- SrPd3O4 in Pm-3n, electrons: r2SCAN + spin-orbit coupling (remark: The undoped crystal's own electrons and holes change the coefficient by 10 μV/K or more up to 10²⁰ per cm³ at 300 K, up to 10²¹ at 600 K and up to 10²¹ at 900 K, and the second set's often at heavier doping and lower temperature too. Those values, of which some even have their sign reversed, hang on the overlap, and on giving electrons and holes the same relaxation time. r2SCAN can close a real gap) Seebeck coefficient at 300 K (doping 1e+18 per cm³) -12 μV/K, Seebeck coefficient at 300 K (doping 1e+19 per cm³) -14 μV/K, Seebeck coefficient at 300 K (doping 1e+20 per cm³) -36 μV/K, Seebeck coefficient at 300 K (doping 1e+21 per cm³) -55 μV/K
- Cd4SeS3 in R3m, electrons: r2SCAN + spin-orbit coupling Seebeck coefficient at 300 K (doping 1e+18 per cm³) -246 μV/K, Seebeck coefficient at 300 K (doping 1e+19 per cm³) -90 μV/K, Seebeck coefficient at 300 K (doping 1e+20 per cm³) -24 μV/K
- beta-barium metaphosphate, n-type carriers: r2SCAN + spin-orbit coupling Seebeck coefficient at 300 K (doping 1e+18 per cm³) -402 μV/K, Seebeck coefficient at 300 K (doping 1e+19 per cm³) -211 μV/K, Seebeck coefficient at 300 K (doping 1e+20 per cm³) -69 μV/K
- orthorhombic BCsNa₂O₃ in Pmmn, n-type carriers: HSE06 + spin-orbit coupling Seebeck coefficient at 300 K (doping 1e+18 per cm³) -385 μV/K, Seebeck coefficient at 300 K (doping 1e+19 per cm³) -196 μV/K, Seebeck coefficient at 300 K (doping 1e+20 per cm³) -60 μV/K